First-principles data

According to TM, a thin film exposing the (100) face of Au₈Ag₃ (approximately 13 Å thick, {510} in cubic notation) has a work function of 4.81 eV. According to r²SCAN, the (11-20) surface of Ga3NPSb (P3m1) (5.6 Å film) has a mean nearest-neighbor separation of 2.184 Å, a film thickness measured between the outermost atomic centers of 4.959 Å and a minimum interatomic distance of 1.873 Å. According to r²SCAN, Au substituting for Fe in tetragonal Fe2B (I4/mcm) (1 in 16) has a cell length a of 5.142 Å, a lattice constant c of 4.285 Å, a mean distance between the dopant and its 15 nearest neighbours of 2.591 Å and a ΔV/V (per-atom volumes) of 3.263 %. At the HSE06 level, the Co_W defect in strontium tungsten oxide (C2/c, #15) (1 of 4 replaced) shows a cell length a of 5.406 Å, a lattice constant c of 12.07 Å, a mean distance between the dopant and its 4 nearest neighbours of 1.661 Å and a ΔV/V (per-atom volumes) of -0.878 %. At the HSE12s level, the Zr_Nb defect (site 1 of 2) in Nb₄ZnAlC₂ (P6̄m2, #187) (1 of 16 replaced) shows a near-Fermi-level density of states (DOS, window half-width ≈ 0.4 eV) of 0.352 states/eV per atom. At the PET-OMAD-S (machine-learned potential) level, the Bᵢ[0] defect in CaLa₂Bi₉ (P4/mmm, #123) (24-atom supercell, referenced to the pure elements) (remark: doubtful: it relaxed to a cell whose proportions differ from the given one's by over 8%) shows a formation energy of 2.27 eV. At the MACE-MPA-0 (machine-learned potential) level, the (1 0 0) face of CdGe₂O₅ (P1̄, #2) (9.7 Å thick layer) (remark: doubtful) shows a specific surface energy of 0.93 J m⁻². According to PBEsol, the Hg_Ga defect (4-fold site) in Ca₂AgGa₃Al₄ (C222, #21) (1 of 9 replaced) (remark: doubtful: it relaxed to a cell whose proportions differ from the given one's by over 8%) has a near-Fermi-level density of states (DOS, window half-width ≈ 0.4 eV) of 0.304 states/eV per atom. At the HSE06 level, HfWS₄ (P2₁, #4) shows a calculated VBM–CBM gap of 0.00 eV. According to r²SCAN+D3(BJ)-ATM, the (112̄0) face of Ca₄S₃ (R3̄m, #166) (9.9 Å thick layer) has a specific surface energy of 1.01 J m⁻². According to WC, Cs3CoCl5 (I4/mcm) (remark: doubtful) has a calculated largest spacing between adjacent energy levels near the Fermi level of 1.028 eV. At the PBEsol level, Si substituting for C in Hf3Zr2CN4 (I4mm) (1 in 5) shows a substitution energy E_sub of 3.82 eV. According to r²SCAN, Pb₄Sn₂Se₃Te₃ (P1, #1) has a cell length a of 4.457 Å, a lattice parameter b of 7.829 Å and a lattice constant c of 11.84 Å. At the r²SCAN+SOC level, the I_Br defect in RbKPdBr₄ (Pmmm, #47) (1 of 16 replaced) shows a substitution energy E_sub of 0.46 eV. At the PBEsol level, the Vac_O[0] defect (next to 1 Ta) in Ba₂TaO₄ (I4/mmm, #139) (35-atom supercell, referenced to the pure elements) shows a formation energy of 6.30 eV. According to r²SCAN, the (112̄0) face of Ti₂AgCu₃ (P3m1, #156) (4.0 Å thick layer) has a near-Fermi-level density of states (DOS, window half-width ≈ 0.2 eV) of 0.885 states/eV per atom. At the r²SCAN level, the Co_Cr defect (next to 2 Cr and 6 V) in V₃Cr₃Mn₂ (Pmmm, #47) (1 of 12 replaced) (remark: doubtful: the cells may be in different spin or electronic states, so their differences needn't come from the stated change) shows a near-Fermi-level density of states (DOS, window half-width ≈ 0.4 eV) of 0.484 states/eV per atom. At the PBEsol level, FePtPd₆Ni₈ (Cmmm, #65) shows a ΔE_mix vs. I4/mmm PtPd₃Ni₄ and I4/mmm FePd₃Ni₄ of 1.574 meV/atom, a νH of 0.319, an isotropic aggregate VP of 5.441 km/s, a S-wave velocity of the polycrystalline material of 2.805 km/s and a Debye temperature ΘD from the average sound velocity of 403.4 K. According to PBEsol+DMFT, WMn₂Pt₉ (P4/mmm, #123) has a highest long-lived on-site d-electron moment in the paramagnetic (PM) phase of 4.070 μ_B and a largest instantaneous d-shell magnetic moment of 4.156 μ_B. According to HSE06, the Xeᵢ[0] defect in Hf₃Cu₂Zn₃ (P6̄2m, #189) (24-atom simulation cell) has a near-Fermi-level density of states (DOS, window half-width ≈ 0.4 eV) of 0.438 states/eV per atom. At the HSE06 level, the (0 0 1) face of MnNi₂ (I4₁/amd, #141) (10.8 Å thick layer) shows a calculated VBM–CBM gap of 0.00 eV. At the TM level, the (112̄0) face of MgLaPd₂ (R3̄m, #166) (9.0 Å thick layer) shows a work function of 3.60 eV. At the HSE06 level, Te substituting for S (site 1 of 2) in Ag2In2S3Se (C2) (1 in 12) shows a calculated largest spacing between adjacent energy levels near the Fermi level of 1.293 eV and a calculated electronic gap between occupied and empty levels of 1.293 eV. At the r²SCAN level, the (11-20) surface of Pb3CdS2Se2 (R-3m) (10.4 Å film) shows an E_vac − E_CBM of 4.00 eV. According to r²SCAN, PtHg4Cu3 (Pmmm) has an E_f of 0.14 eV atom⁻¹. At the r²SCAN level, the (1 1 0) face of NbRh (Pmma, #51) (7.8 Å thick layer) shows a mean nearest-neighbor separation of 2.602 Å, a film thickness measured between the outermost atomic centers of 6.978 Å and a minimum interatomic distance of 2.522 Å. According to MACE-MPA-0 (machine-learned potential), Be₆Hg₂MgZn₃Te₁₂ (Cm, #8) has an E_f of -0.35 eV atom⁻¹. At the r²SCAN+SOC level, the Pb_Ti defect in Ti₃Pt (Pm3̄n, #223) (1 of 24 replaced) shows a near-Fermi-level density of states (DOS, window half-width ≈ 0.4 eV) of 1.077 states/eV per atom. At the r²SCAN level, W₂Pt₃Pd (Pmm2, #25) shows a cell volume per atom of 15.1 Å^3/atom. At the HSE06 level, the Vac_Ge[0] defect in BaAg₂GeS₄ (I222, #23) (32-atom simulation cell) shows a calculated largest spacing between adjacent energy levels near the Fermi level of 1.505 eV and a calculated electronic gap between occupied and empty levels of 0.000 eV. Experiment gives undoped BaAg2GeS4 (tetragonal, I-42m) a band gap of 2.02 eV. According to HSE06, the Cl_F defect (site 2 of 5) in K₂HTiF₇ (P2₁/m, #11) (1 of 28 replaced) has a cell length a of 6.193 Å, a lattice parameter b of 6.030 Å, a lattice constant c of 9.555 Å, a mean distance between the dopant and the closest atom of 1.901 Å and a ΔV/V (per-atom volumes) of 3.708 %. According to r²SCAN+D3(BJ), YInSe₂S (Cm, #8) has a hole effective mass (harmonic mean over directions) of 0.650 m_e and a ΔE_mix vs. P3m1 YInSe₃ and P3m1 YInS₃ of 17.40 meV/atom.